{"formula": "gaseous MoO2(SiHCl2)I", "xc": "ωB97X-D3(BJ)", "remark": "a species has a lower, rearranged form", "dipole moment [D]": 1.06}
{"formula": "Al2SiO5 on GaN(0001)", "case": "added Si atom (bonded to 3 N at 1.89 to 1.91 Å; 0.7 Å into the GaN from the interface at the Ga face (0001) of GaN) at a Ga dangling bond (backed by three N) with Si in place of the Ga (charge 0; 0.7 Å into the GaN from the interface at the Ga face (0001) of GaN) in a stack", "xc": "PBEsol ΔSCF on HSE06 geometries", "remark": "atoms' shifts narrowly missed their lab check; one small model of the interface; the frozen core made Si's shifts 12% too large in test molecules; includes this model's interface dipole", "core-level Si 2p binding-energy shift (relative to the mean line inside the amorphous Al2SiO5 without the defect) [eV]": -1.94, "initial-state part of the Si 2p shift (relative to the mean line inside the amorphous Al2SiO5 without the defect) [eV]": -0.60, "final-state (screening) part of the Si 2p shift (relative to the mean line inside the amorphous Al2SiO5 without the defect) [eV]": -1.34}
{"formula": "dititanium nitride", "sg": "P4_2/mnm, tetragonal", "case": "Na diffusing interstitially", "xc": "r²SCAN", "remark": "not checked against measurements", "migration barrier (along [001]) [eV]": 0.07, "migration barrier (in all three dimensions) [eV]": 2.30, "solution energy at the highest saddle (against bulk Na) [eV]": 6.23}
{"formula": "an O vacancy with added NH near the interface of amorphous Al2O3 on amorphous SiO2", "case": "0.6 Å into the amorphous Al2O3 from interface 1", "xc": "r²SCAN", "remark": "one site in one model; not checked against measurements", "passivation reaction energy (negative if exothermic) exchanging atoms with N2 molecules and H2 molecules (Fermi level at mid-gap of amorphous Al2O3) [eV]": -2.68, "passivation reaction energy (negative if exothermic) from NH3, releasing H2 (Fermi level at mid-gap of amorphous Al2O3) [eV]": -1.69}
{"formula": "amorphous SiO2 between TiN(001) electrodes with 1.7 more O per nm²", "case": "added O atom (bonded to 6 Ti at 2.15 to 2.27 Å; 4.2 Å into the electrode from the electrode's outer plane) at O on N's site (4.2 Å into the electrode from the electrode's outer plane) in a stack", "xc": "LAK ΔSCF on r2SCAN geometries", "remark": "atoms' shifts narrowly missed their lab check; one small model of the interface; the shift's zero is unsure by a few tenths of an eV; includes this model's interface dipole", "core-level O 1s binding-energy shift (relative to the mean line 3 to 5.5 Å from the metal in the amorphous SiO2 without the defect) [eV]": -1.31}
{"formula": "Ti", "sg": "P63/mmc", "case": "Be on Ti's site at the I2 stacking fault on (0001)", "xc": "PBEsol on r2SCAN geometries", "remark": "not checked against measurements", "segregation energy (on the site nearest the fault plane, negative if bound) [eV]": -0.097, "segregation energy (on the lowest site near the fault, negative if bound) [eV]": -0.098}
{"formula": "amorphous La2Si2O7", "case": "one H2O molecule, at one cell's lowest site, centred 2.52 Å from the nearest atom of the undisturbed glass, closest contact H to O 1.66 Å, at rest", "xc": "r2SCAN+rVV10", "remark": "a learned potential made the glass; for the intact gas, which may also react with the glass", "harmonic wavenumber of the guest with the glass held still (7th highest mode) [cm-1]": 320, "harmonic wavenumber of the guest with the glass held still (8th highest mode) [cm-1]": 280, "harmonic wavenumber of the guest with the glass held still (9th highest mode) [cm-1]": 170}
{"formula": "rupture of the Si–N linkage of Si(OH)3–N(SiH3)2 (a molecular model of silicon nitride) by H3PO4 and H3O⁺ acting together in water", "case": "3 more waters included explicitly, 1 mol dm⁻³ etchant with its components already associated, proceeds associatively", "xc": "PBE0-D3(BJ)/SMD//B3LYP-D4", "remark": "this method missed its lab check", "Gibbs energy of the reactant complex relative to the separated reactants (25 °C) [kJ/mol]": 14.9, "Gibbs energy of the first transition state relative to the separated reactants (Si-O forms, 25 °C) [kJ/mol]": 62.9, "Gibbs energy of the intermediate relative to the separated reactants (adduct, 25 °C) [kJ/mol]": 31.2, "Gibbs energy of the second transition state relative to the separated reactants (Si-N breaks, 25 °C) [kJ/mol]": 40.5, "Gibbs energy of the product complex relative to the separated reactants (25 °C) [kJ/mol]": -16.7}